{"compound": "Ca15Ti16O48", "space_group": "Pm, No. 6", "system": "ISPIN = 1", "method": "DFT (r2SCAN)", "crystal density [g cm⁻³]": 3.97, "atomization energy per atom [eV per atom]": 6.43, "N(E_F) [per eV per atom]": 0.416}